crystal & space group & functional & 589 nm birefringence & real refractive index (589 nm) & calculated optical absorption edge minus bandgap [eV] \\
\hline
MgTi5Sb2O16 & Cmmm & an independent-particle absorption spectrum (r2SCAN, shifted to HSE06's gap) & 0.206 & 2.31 & 0.57 \\
MgCdSi$_2$Se$_6$ & C2, No. 5 & an independent-particle absorption spectrum (r2SCAN, shifted to HSE06's gap) & 0.100 & 2.46 & 0.27 \\